Relaxed structures from a DFT study of the etch step (*O)SiF3 + HF(g) + HF(g) → *OH + HF(g) + SiF4(g) (HF breaking the last Si-O back bond, with a second HF as the proton's relay; once the site has reacted with 1 HF) on α-quartz SiO2(0001) with 9.7 geminal silanols per nm²

They can include metastable forms and reference structures, such as a clean host or a free molecule. Learned potentials proposed many of the starting structures, and made any amorphous part.

A slab (F5H29O82Si35), relaxed in r2SCAN+rVV10 with the first 56 atoms held:
151
Lattice="12.8783 0 0 -6.4392 11.153 0 0 0 27.5" pbc="T T F"
O 4.898 0.035 6
H 0.004 0.703 6.009
O 0.299 1.628 6
H 8.283 2.296 6.009
O 8.578 3.221 6
H 3.683 3.89 6.009
O 3.978 4.815 6
H -0.916 5.483 6.009
O -0.621 6.408 6
H 7.363 7.076 6.009
O 7.658 8.001 6
H 2.764 8.669 6.009
O 3.058 9.595 6
H -1.836 10.263 6.009
H 6.634 0.006 6.192
H 2.035 1.599 6.192
H 10.314 3.192 6.192
H 5.714 4.786 6.192
H 1.115 6.379 6.192
H -3.484 7.972 6.192
H 4.794 9.565 6.192
O 7.541 0.274 6.441
O 2.942 1.867 6.441
O -1.658 3.46 6.441
O 6.621 5.053 6.441
O 2.022 6.647 6.441
O -2.578 8.24 6.441
O 5.701 9.833 6.441
Si 4.106 0.968 7.098
Si -0.493 2.562 7.098
Si 7.786 4.155 7.098
Si 3.187 5.748 7.098
Si -1.413 7.341 7.098
Si 6.866 8.935 7.098
Si 2.267 10.528 7.098
O 9.677 0.513 7.697
O 5.077 2.107 7.697
O 0.478 3.7 7.697
O 8.757 5.293 7.697
O 4.157 6.887 7.697
O -0.442 8.48 7.697
O -5.042 10.073 7.697
O -0.869 1.538 8.291
O 7.41 3.131 8.291
O 2.81 4.724 8.291
O -1.789 6.317 8.291
O 6.49 7.911 8.291
O 1.891 9.504 8.291
O -2.709 11.097 8.291
Si 10.744 0.739 8.89
Si 6.144 2.333 8.89
Si 1.545 3.926 8.89
Si -3.054 5.519 8.89
Si 5.225 7.113 8.89
Si 0.625 8.706 8.89
Si -3.974 10.299 8.89
O 6.626 0.915 9.484
O 2.062 2.535 9.533
O 10.316 4.096 9.454
O 5.676 5.69 9.491
O 1.103 7.309 9.543
O -3.489 8.882 9.473
O 4.802 10.47 9.461
O 10.027 1.561 10.075
O 5.478 3.162 10.106
O 0.85 4.775 10.08
O 9.144 6.375 10.097
O 4.5 7.93 10.07
O -0.077 9.551 10.081
O -4.643 11.149 10.088
Si 9.972 3.064 10.646
Si 4.433 9.429 10.638
Si 1.758 1.477 10.721
Si 5.412 4.657 10.706
Si 0.839 6.248 10.739
Si -3.74 7.877 10.713
Si -0.125 11.04 10.69
O 8.503 3.328 11.244
O 2.945 9.686 11.2
O 4.861 0.135 11.346
O 0.269 1.712 11.308
O 3.962 4.806 11.398
O 7.725 8.203 11.431
O -0.588 6.467 11.458
O -1.813 3.262 11.811
O 6.545 4.943 11.823
O -2.563 8.108 11.789
O 5.487 9.603 11.835
O 7.413 0.102 11.861
O 2.833 1.647 11.931
O 1.98 6.414 11.88
Si -0.487 2.607 12.421
Si 7.863 4.236 12.421
Si 2.316 10.556 12.406
Si 4.161 0.957 12.547
Si 6.855 9.056 12.492
Si 3.245 5.676 12.558
Si -1.335 7.399 12.551
O 9.833 0.487 12.909
O 0.51 3.76 12.932
O 8.947 5.3 12.95
O -5.199 10.381 12.971
O 4.297 6.741 13.134
O -0.305 8.501 13.141
O 5.171 2.053 13.165
H -5.774 11.072 13.327
O -0.855 1.664 13.687
O 7.454 3.311 13.667
O 2.01 9.625 13.683
O 2.76 4.737 13.802
O -1.853 6.578 13.834
O 6.461 8.144 13.758
O -2.631 11.105 13.768
Si 10.715 0.854 14.211
Si 6.266 2.437 14.308
Si 1.376 4.05 14.261
Si -3.027 5.553 14.287
Si 5.272 7.222 14.338
Si 0.785 8.785 14.308
F -3.655 8.753 14.37
O -2.118 4.292 14.782
Si -3.394 10.223 14.842
O 7.067 1.192 14.956
O 1.73 2.652 15.046
O 1.494 7.491 14.96
O 4.976 10.777 15.01
H 10.334 3.481 15.125
O 6.057 6.033 15.09
H 6.739 0.295 15.182
H 8.866 1.614 15.209
O 9.83 1.789 15.201
H -0.439 4.859 15.22
O 0.527 5.042 15.232
H 1.029 6.647 15.156
H 4.618 9.873 15.169
H 5.725 5.129 15.274
H 3.412 7.927 15.346
O 4.356 8.164 15.322
O 5.572 3.411 15.414
H 7.974 6.181 15.355
O 0.147 9.782 15.431
H 0.993 2.183 15.496
O 8.928 6.068 15.494
F -4.663 10.875 15.49
H 2.919 2.165 15.789
H -0.705 9.596 15.846
H 4.874 2.977 15.938
H 12.379 0.528 16.102
F -2.418 10.014 16.08
F 3.691 1.805 16.266
F -0.137 1.319 16.49
